With r2SCAN, we obtain for the (021) surface of Pb2P3O10 (Cm) a surface energy per unit area of 0.42 J/m². With r2SCAN+rVV10, we obtain for the Hg1 Mg3 S4(331) surface (P-43m) (remark: may be polar) a surface energy per unit area of 0.82 J/m². With r2SCAN, we obtain for the As1 Ba1 Bi1 Zn1(105) surface (I4/mmm) a surface energy per unit area of 0.47 J/m². With r2SCAN, we obtain for the Co1 Fe5(150) surface (Cmmm) a surface energy per unit area of 2.65 J/m². With r2SCAN, we obtain for the (111) surface of BeP2 (C2/c) a surface energy per unit area of 0.95 J/m². With r2SCAN, we obtain for the Ag17 Pt9 Sb1(10-11) surface (R3m) a surface energy per unit area of 1.01 J/m². With r2SCAN+rVV10, we obtain for the (211) surface of BaAu2Bi4 (P42/mnm) (remark: perhaps lowered by a distortion) a surface energy per unit area of 0.54 J/m². Calculations on the As2 K2 Si1(130) surface (Ibam) with r2SCAN+rVV10 yield a surface energy per unit area of 0.34 J/m².